{"formula": "amorphous InGaZnO4", "case": "Ga atom (neighbours O at 1.81, 1.82, 1.85 and 1.87 Å; nearest metal Zn at 2.86 Å), melt-quench model no. 5, without defects", "xc": "r2SCAN meta-GGA", "remark": "not checked against measurements; a learned potential made the glass", "initial-state Ga 1s binding-energy shift (relative to its element's mean in the defect-free film) [eV]": -0.06}
{"formula": "Si vacancy near the interface of SiO2 on Si(001) under 1.5% biaxial compression", "case": "d = 2.1 Å into Si from interface 1, 4 bonded Si neighbours", "xc": "r2SCAN meta-GGA", "remark": "one site in one model; not converged with the cell's size; the same calculation in HSE06 missed its lab check", "effective correlation energy U (charge +1) [eV]": 0.86}
{"formula": "NH3(a) → NH2(a) + H(a) on the Mo(111) facet", "xc": "harmonic transition-state theory on r2SCAN+rVV10//rev-vdW-DF2", "remark": "the same calculation in rev-vdW-DF2 missed its lab check on barriers", "log10 of the forward rate constant in s⁻¹ (200 °C)": 5.0, "log10 of the forward rate constant in s⁻¹ (300 °C)": 6.2, "log10 of the forward rate constant in s⁻¹ (400 °C)": 7.1, "log10 of the backward rate constant in s⁻¹ (300 °C, per site at unit coverages)": -1.3, "log10 of the reaction probability per collision from the gas (300 °C)": 0.0}
{"formula": "the reaction Ru(C6H6)(chd)(g) + 1/3 O3(g) → Ru(s) + 2 C6H6(g) + H2O(g)", "case": "chd: 1,3-cyclohexadiene", "xc": "rev-vdW-DF2", "remark": "this method missed its lab check, putting depositions too far uphill", "electronic reaction energy [eV]": -3.90, "reaction free energy with each gas at 1 bar (200 °C) [eV]": -5.11, "reaction free energy with each gas at 1 bar (300 °C) [eV]": -5.36, "reaction free energy with each gas at 1 bar (400 °C) [eV]": -5.60}
{"formula": "Si(100)-2×1:H, with a single H on every dimer atom", "case": "reaction Si-H* + TiI4 → Si-TiI3* + HI, simulation cell cross-section 1.18 nm²", "xc": "r2SCAN+rVV10", "H-I distance at the transition state (a bond that the reaction forms) [Å]": 1.70, "Ti-Si distance at the transition state (a bond that the reaction forms) [Å]": 2.63, "Si-H distance at the transition state (a bond that the reaction breaks) [Å]": 2.30, "lower bound on the transition state's imaginary frequency [cm-1]": 51}
{"formula": "amorphous In-Ga-O with In:Ga = 3:1", "case": "Ga atom (neighbours O at 1.81, 1.85, 1.86 and 1.86 Å; nearest metal Ga at 3.15 Å; 3.82 Å from the defect) at an O vacancy (charge +2; the missing O was bonded to 3 In and 1 Ga; nearest metals In at 2.4 Å, In at 2.4 Å, In at 2.7 Å, Ga at 3.0 Å and Ga at 3.5 Å)", "xc": "LAK on r2SCAN geometries", "remark": "such values missed their lab check; a learned potential made the glass; includes a lasting rearrangement of the glass", "quadrupole coupling C_Q of ⁷¹Ga [MHz]": -10.4, "field-gradient asymmetry η": 0.73}
{"formula": "Si dangling bond (backed by two O and one Ge) near the interface of SiO2 on Ge(001)", "case": "1.1 Å into the amorphous SiO2 from interface 2, total charge 0, reaction: Si• + H2O → Si-OH + H", "xc": "r2SCAN meta-GGA", "remark": "one path at one site in one model; the released atom ends up bonded, not free; more than one step, with one saddle converged; not checked against measurements", "energy of the transition state relative to the neutral dangling bond alone and H2O in the gas [eV]": 0.07}
{"formula": "clean (110) surface of tungsten in comparison with amorphous SiO2 bearing 4.1 OH per square nanometer", "case": "initial uptake of tetrakis(ethylmethylamido)hafnium after the inhibitor acetic acid (100 Pa; a full layer wherever it stays), P_prec = 10 Pa", "xc": "transition-state theory on rev-vdW-DF2//r2SCAN+rVV10 (no better than guessing on published processes)", "remark": "this method missed its lab check on sticking probabilities; first steps on ideal surfaces, not a film's selectivity; one patch of a glass that a learned potential made; the slab has a lower form; this approach missed its lab check on selectivity; uptake on SiO2 is rough; uptake on W(110) is rough", "log10 of the uptake rate on W(110) over that on SiO2 (150 °C)": -41.4}
{"formula": "alpha-Al2O3", "sg": "R-3c", "case": "Sb on Al's site, net spin 0 μB at charge 0 and 1 μB at charge -1", "xc": "HSE06 hybrid DFT", "transition level above valence band (0/-1) [eV]": 6.80, "transition level below conduction band (0/-1) [eV]": 1.31}
{"formula": "amorphous HfO2 with 6.7×10¹⁴ OH/cm²", "case": "reaction [C2H3O2]* + Ru(tmm)(CO)3 → [C2H3O2]Ru(tmm)(CO)2* + CO (Ru(tmm)(CO)3 = tricarbonyl(trimethylenemethane)ruthenium) at a full inhibitor layer of acetic acid (bound by AcOH + OH* → C2H3O2* + H2O; 6.7 per nm²), at a gas pressure of 10 Pa, in a 1.19 nm² simulation cell", "xc": "transition-state theory on rev-vdW-DF2//r2SCAN+rVV10", "remark": "not checked against measurements; an unconfirmed saddle; one patch of a glass that a learned potential made; with estimated vibrations", "Arrhenius activation energy of the reaction from the adsorbed state (250 °C) [eV]": 1.88, "log10 of the rate constant of the reaction from the adsorbed state in s⁻¹ (250 °C)": -4.9, "log10 of the reverse rate constant in s⁻¹ (250 °C)": 6.1, "log10 of the reaction probability per collision (250 °C)": -18.1}
{"formula": "α-cristobalite SiO2(101) with 4.9 single silanols per nm²", "case": "O atom (in a molecule with no bond to the surface; bonded to H and C; accepting an H bond from O, donating an H bond to O) of intact adsorbed 2,2,6,6-tetramethyl-3,5-heptanedione (enol), coverage 0.61 per nm²", "xc": "r2SCAN ΔSCF on r2SCAN+rVV10 geometries", "remark": "not checked against measurements", "core-level O 1s binding-energy shift (relative to O bonded to H and C in gaseous Hthd) [eV]": 0.74, "initial-state part of the O 1s shift (relative to O bonded to H and C in gaseous Hthd) [eV]": 1.38, "final-state (screening) part of the O 1s shift (relative to O bonded to H and C in gaseous Hthd) [eV]": -0.64}
{"formula": "Ag(111) slab, initially bare, with I surface coverage of 4.6 atoms per square nanometre", "case": "reaction I(g) → I(surface), 0.86 nm^2 surface supercell", "xc": "rev-vdW-DF2//r2SCAN+rVV10", "remark": "r2SCAN+rVV10 missed its lab check", "mean reaction energy (from zero up to this coverage) [eV]": -2.68}